{"formula": "TaCs2F4", "sg": "Fmmm", "xc": "r²SCAN", "N(E) within ~0.4 eV of E_F [states/eV per atom]": 0.767, "highest Gamma-point phonon wavenumber of the calculated cell [cm-1]": 430.3}